Calculated properties

compound & symmetry & system & functional & result \\
\hline
Sc$_{4}$Sb$_{3}$Se & Cmmm & substitutional Nb on the Sb site (site 1 of 2), 1 in every 12 substituted & r²SCAN & mean distance from the doped site to its 6 nearest neighbours 2.858 Å; change in volume per atom 0.332 % \\
TeSe$_{5}$ & C2 & (100) slab, film 10.5 angstroms in thickness & PBEsol & mean distance to the nearest neighbour 2.470 Å; distance between the film's outermost nuclei 9.476 Å; shortest distance between two atoms 2.365 Å \\